Calculated properties

Task: estimate the DFT-HSE06 result for a substitutional carbon impurity at the nitrogen site paired with a substitutional oxygen impurity at the nitrogen site in cubic BN in No. 216 (charge +1, spin 1/2, about C1 symmetry, nucleus: B with 3 N at 1.56 to 1.59 Å and 1 C at 1.57 Å, 1.57 Å from the atom with the most spin) (remark: in a test radical the isotropic part was over 25% off the all-electron value).
Answer: ¹¹B Fermi contact term A_iso -11.0 MHz and axial part b of the boron-11 hyperfine tensor (where A∥ = a + 2b) 2.17 MHz